r2SCAN predicts that As on Si's site next to interstitial F in α-quartz SiO2 in P3221 (charge 0, atom: F with 1 As at 1.77 Å, part of the defect) has a ground-state Bader charge of F of -0.70 e.